DFT results

bixbyite In2O3 [Ia-3, cubic], carbon substituting for oxygen, charge +3, spin 1/2, about C1 symmetry, nucleus: In with 5 O at 2.09 to 2.14 Å, 3.64 Å from the atom with the most spin by DD-PBE0 on HSE06 geometries (remark: this charge is never the stable one) → ¹¹⁵In nuclear quadrupole coupling constant 226 MHz, ∫(ρ↑ − ρ↓) dV over the atom's Voronoi cell 0.003 electrons